Calculated properties

| compound | space group | system | functional | remark | result |
|---|---|---|---|---|---|
| In2Ga3As2Bi3 | Imm2 | - | PBEsol | - | average DOS within approximately ±0.2 eV of the Fermi level 0.114 states/eV per atom |
| trigonal Co-Ag-Cu compound CoAg4Cu3 | P3m1 | (10-10) in-plane biaxial strain of +0.75% | r2SCAN | - | average DOS within approximately ±0.2 eV of the Fermi level 0.380 states/eV per atom; spin polarisation of the electronic states near the Fermi level -27.66 %; maximum local spin moment 2.067 μ_B; ΔE vs. the undeformed cell 0.509 meV per atom; mean in-plane normal stress in the tension-positive convention 1.062 GPa |
| MoAl4 | I4/m | - | LDA | - | average DOS within approximately ±0.2 eV of the Fermi level 0.511 states/eV per atom |
| monoclinic Sr2Pt6Si (strontium platinum silicide) | C2/m | +1.5% [100] uniaxial strain | HSE06 | - | average DOS within approximately ±0.2 eV of the Fermi level 0.234 states/eV per atom; ΔE vs. the undeformed cell 2.029 meV per atom; uniaxial tensile stress (negative in compression) 2.266 GPa |
| monoclinic VSSe | Cm | constrained to the MoSSe lattice | rev-vdW-DF2 | - | average DOS within approximately ±0.2 eV of the Fermi level 0.507 states/eV per atom; spin polarisation of the electronic states near the Fermi level -26.89 %; maximum local spin moment 0.813 μ_B |
| Ru3CoNiAl5 | P4mm | at 12 GPa | AM05 | - | average DOS within approximately ±0.2 eV of the Fermi level 0.537 states/eV per atom |
| tetragonal Sr-Zn-Al compound Sr2Zn3Al5 | P-4m2 | (110) in-plane biaxial strain of +3% | HSEsol | - | average DOS within approximately ±0.2 eV of the Fermi level 0.319 states/eV per atom |
| tetragonal ordered IrGa0.2Al0.8 | P4/mmm | - | HSE06 | - | average DOS within approximately ±0.2 eV of the Fermi level 0.170 states/eV per atom |
| tetragonal Cd2SnMg2Se5 (cadmium tin magnesium selenide) | I4mm | - | PBEsol | - | average DOS within approximately ±0.2 eV of the Fermi level 0.146 states/eV per atom |
| monoclinic Fe-Ni compound Fe3Ni7 | C2/m | - | r²SCAN+rVV10 | - | average DOS within approximately ±0.2 eV of the Fermi level 0.643 states/eV per atom; spin polarisation of the electronic states near the Fermi level -55.88 %; maximum local spin moment 3.188 μ_B |
| hexagonal HfN (hafnium nitride) | P63/mmc | -1.5% [0001] uniaxial strain | r²SCAN+rVV10 | - | average DOS within approximately ±0.2 eV of the Fermi level 0.234 states/eV per atom; ΔE vs. the undeformed cell 4.471 meV per atom; uniaxial tensile stress (negative in compression) -8.563 GPa |
| hexagonal AmBr3 (americium bromide) | P63/m | - | r2SCAN | doubtful | average DOS within approximately ±0.2 eV of the Fermi level 1.173 states/eV per atom; spin polarisation of the electronic states near the Fermi level 100 % |
| tetragonal W2B (tungsten boride) | I4/mcm | [001], [100] shear strain component = +3.6% | r²SCAN+SOC | - | average DOS within approximately ±0.2 eV of the Fermi level 0.502 states/eV per atom |
| tetragonal Mn-Fe-Al compound Mn2Fe3Al | P4/mmm | - | OFR2 | - | average DOS within approximately ±0.2 eV of the Fermi level 0.702 states/eV per atom; spin polarisation of the electronic states near the Fermi level 83.68 %; maximum local spin moment 2.139 μ_B |
| tetragonal Pd5Ag2Se (palladium silver selenide) | I4mm | - | HSE03+SOC | - | average DOS within approximately ±0.2 eV of the Fermi level 0.309 states/eV per atom |
| orthorhombic La-Pd-Pb compound LaPdPb2 | Cmcm | constrained to the LaPdSn2 lattice | r²SCAN+SOC | - | average DOS within approximately ±0.2 eV of the Fermi level 0.414 states/eV per atom |
| monoclinic Nb-Ru compound Nb2Ru7 | C2/m | - | PBEsol | doubtful: it relaxed to a cell whose proportions differ from the given one's by over 8% | average DOS within approximately ±0.2 eV of the Fermi level 1.221 states/eV per atom |
| monoclinic Ir-Ag-Cu compound Ir3AgCu4 | Cm | (001) in-plane biaxial strain of +1% | r2SCAN | - | average DOS within approximately ±0.2 eV of the Fermi level 1.013 states/eV per atom; ΔE vs. the undeformed cell 2.268 meV per atom; mean in-plane normal stress in the tension-positive convention 2.618 GPa |
| cubic Li-Pt compound LiPt3 | Pm-3m | - | HSE06 | - | average DOS within approximately ±0.2 eV of the Fermi level 0.357 states/eV per atom |
| Pt2MnGa | Fm-3m | on the lattice of Ni2MnGa | PBEsol | - | average DOS within approximately ±0.2 eV of the Fermi level 0.584 states/eV per atom; avg. Fermi velocity v_F 4.660 10⁵ m/s; spin polarisation of the electronic states near the Fermi level -33.96 %; maximum local spin moment 3.207 μ_B |
| tetragonal Pt-Co-Ni compound Pt4CoNi5 | P4/mmm | - | r2SCAN | - | average DOS within approximately ±0.2 eV of the Fermi level 1.053 states/eV per atom; spin polarisation of the electronic states near the Fermi level -65.80 %; maximum local spin moment 2.076 μ_B; atomic orbital magnetic moment (most magnetic element) 0.089 μ_B |
| cubic Zr4BN3 | Pm-3m | 2 GPa | r2SCAN | - | average DOS within approximately ±0.2 eV of the Fermi level 0.298 states/eV per atom |
| tetragonal Fe-Co compound Fe4Co5 | I4/mmm | - | r2SCAN | - | average DOS within approximately ±0.2 eV of the Fermi level 0.604 states/eV per atom; spin polarisation of the electronic states near the Fermi level -53.38 %; Hill-averaged shear modulus G_H 111.0 GPa; E_VRH 279.6 GPa; second-order elastic constant C11 294.1 GPa; second-order elastic constant C12 145.2 GPa |
| orthorhombic Fe-Ni compound FeNi5 | Cmmm | - | PBEsol | - | average DOS within approximately ±0.2 eV of the Fermi level 0.961 states/eV per atom; spin polarisation of the electronic states near the Fermi level -68.71 %; maximum local spin moment 2.766 μ_B; magnetocrystalline anisotropy energy E_MCA (positive favors an easy axis) -0.021 meV per atom; K_u -0.315 MJ/m³; atomic orbital magnetic moment (most magnetic element) 0.051 μ_B |
| delta-WC | - | (11-20) in-plane biaxial strain of -0.75% | HSE06 | - | average DOS within approximately ±0.2 eV of the Fermi level 0.093 states/eV per atom; ΔE vs. the undeformed cell 3.690 meV per atom; mean in-plane normal stress in the tension-positive convention -7.662 GPa |
| tetragonal CrVNbN3 (chromium vanadium niobium nitride) | I4mm | - | r2SCAN | - | average DOS within approximately ±0.2 eV of the Fermi level 0.273 states/eV per atom; spin polarisation of the electronic states near the Fermi level -6.75 %; maximum local spin moment 2.530 μ_B |
| Ga5As2Sb3 | R-3m | on the lattice of In5As2Sb3 | PBEsol | - | average DOS within approximately ±0.2 eV of the Fermi level 0.585 states/eV per atom |
| hexagonal NbSe (niobium selenide) | P-6m2 | - | SCAN | - | average DOS within approximately ±0.2 eV of the Fermi level 0.655 states/eV per atom; avg. Fermi velocity v_F 5.134 10⁵ m/s |
| cubic Zn3SnS4 (zinc tin sulfide) | Pm-3m | - | TASK | - | average DOS within approximately ±0.2 eV of the Fermi level 0.139 states/eV per atom |
| tetragonal Y-Hf compound Y4Hf3 | I4/mmm | (001) in-plane biaxial strain of +1% | r2SCAN | doubtful: the average over energy may be far from the value at the Fermi level itself, and can even change the other way | average DOS within approximately ±0.2 eV of the Fermi level 1.536 states/eV per atom |
| rhombohedral Zr-Ru-Ni-Ga compound Zr4Ru2NiGa | R-3m | -0.8% [0001] uniaxial strain | PBEsol | - | average DOS within approximately ±0.2 eV of the Fermi level 0.803 states/eV per atom; ΔE vs. the undeformed cell 0.490 meV per atom; uniaxial tensile stress (negative in compression) -0.990 GPa |
| Pt3AgCu4 | Pmm2 | - | SG4 | - | average DOS within approximately ±0.2 eV of the Fermi level 0.497 states/eV per atom |